Computed values

[r²SCAN+rVV10] Al₄MgY(100) surface (No. 71), film thickness 6.7 Å (remark: doubtful): density of states within about 0.2 eV of the Fermi level = 0.431 states/eV per atom
[mBEEF] Sc₄Zr₅(110) surface (No. 139), film thickness 20.2 Å: density of states within about 0.2 eV of the Fermi level = 1.353 states/eV per atom
[r²SCAN+D4] GaAl2PAs2 (Immm): density of states within about 0.2 eV of the Fermi level = 0.378 states/eV per atom
[r²SCAN+SOC] C₂HfN₃Ti₄(001) surface (No. 12), film thickness 9.7 Å: density of states within about 0.2 eV of the Fermi level = 0.354 states/eV per atom